- RbHgBiBr6 (space group P312, No. 149), (11-20) slab, 14.6 Å film: r²SCAN+SOC (remark: doubtful: it includes the strain energy of another functional's geometry) surface energy 0.06 J/m2
- Hf6MoAl (space group I4/mmm, No. 139), (100) slab, 11.3 Å film: r²SCAN surface energy 1.87 J/m2